Calculated properties

Calculations on BaSrMnCu2As2O2 in I4mm, no. 107 with HSE06 yield a computed electronic band gap of 0.00 eV.

With r2SCAN+rVV10, we obtain for Sr2AgPbCl8 in P-1, no. 2 a computed electronic band gap of 0.62 eV.

Calculations on Na6AmO6 in R-3, no. 148 with r²SCAN yield a computed electronic band gap of 0.53 eV.

Calculations on Ba2TeS in R3m with HSE06 yield a computed electronic band gap of 2.42 eV.

With r2SCAN+rVV10, we obtain for Ti9Te16 in P2/m, no. 10 a computed electronic band gap of 0.00 eV.

With HSE06, we obtain for SrSi(AsO4)2 in C2/m, no. 12 a computed electronic band gap of 5.56 eV.

With HSE06, we obtain for PbCdCoO4 in Imma a computed electronic band gap of 0.92 eV.

With HSE06, we obtain for C10H8N2O in P-1, no. 2 a computed electronic band gap of 3.19 eV.

Calculations on C15H10N2O in P-1 with HSE06 yield a computed electronic band gap of 3.87 eV.

Calculations on SbS2 in P2_1, no. 4 with HSE06 yield a computed electronic band gap of 1.71 eV.

Calculations on Fe3NiSi4 in R3 with r²SCAN yield a computed electronic band gap of 0.00 eV.

Calculations on SrCa2CdBr8 in P2/m, no. 10 with r2SCAN+rVV10 yield a computed electronic band gap of 3.78 eV.

Calculations on Ba3Pt2Zn in Pnma with r²SCAN yield a computed electronic band gap of 0.00 eV.

Calculations on Na3OsH7 in P4_2/mnm, no. 136 with HSE06 yield a computed electronic band gap of 3.92 eV.

Calculations on LiBaAcO3 in Cmcm, no. 63 with HSE06 yield a computed electronic band gap of 4.29 eV.

Calculations on Rb2Sn3Br8 in C2/m, no. 12 with HSE06 yield a computed electronic band gap of 3.27 eV.

Calculations on CsLi2AcSb2 in P-3m1, no. 164 with HSE06 yield a computed electronic band gap of 1.24 eV.

With HSE06, we obtain for UTa3O10 in Fddd, no. 70 a computed electronic band gap of 3.26 eV.

With HSE06, we obtain for Li3Tb2YS6 in C2/m, no. 12 (remark: 4f levels left out) a computed electronic band gap of 2.83 eV.

Calculations on ordered ZrTe0.5Se0.5 in P4mm, no. 99 with HSE06 yield a computed electronic band gap of 0.00 eV.

With HSE06, we obtain for SrCaCr(PO4)2 in P-1 a computed electronic band gap of 4.95 eV.

With HSE06, we obtain for Ba3Si6O9N4 in P3 a computed electronic band gap of 6.05 eV.

With r²SCAN, we obtain for K2CrO3(SO4) in P2_1/c, no. 14 a computed electronic band gap of 2.77 eV.

Calculations on NaHgPbAs in F-43m with HSE06 yield a computed electronic band gap of 0.00 eV.

With HSE06, we obtain for C13H18N4O2S in P-1, no. 2 a computed electronic band gap of 4.38 eV.

Calculations on BaTiTe3 in P6_3/mmc, no. 194 with HSE06 yield a computed electronic band gap of 0.00 eV.

With GW (G₀W₀@r2SCAN), we obtain for HoP5 in P2_1/m, no. 11 (remark: 4f levels left out) a computed electronic band gap of 0.73 eV.

With HSE06, we obtain for Sr3Cu2O4I2 in I4/mmm, no. 139 a computed electronic band gap of 2.03 eV.

Calculations on SmAsSe in P4/nmm, no. 129 with HSE06 (remark: 4f levels left out) yield a computed electronic band gap of 0.00 eV.

Calculations on Ni3Rh4Ir2 in C2/m, no. 12 with HSE06 yield a computed electronic band gap of 0.00 eV.

With HSE06, we obtain for Na2Ca3Cl8 in C2/m a computed electronic band gap of 6.86 eV.

With HSE06, we obtain for Ba2GaSnS5 in Cmc21 a computed electronic band gap of 0.00 eV.